Within r2SCAN, CaMg5Se6 (Cm) is found to have a mean Mg–neighbor distance (4 nearest neighbors) of 2.586 Å and a mean Ca–neighbor distance (4 nearest neighbors) of 2.803 Å.
Within r2SCAN, MgCd2Se3 (Cmc21) is found to have a mean Mg–neighbor distance (4 nearest neighbors) of 2.573 Å.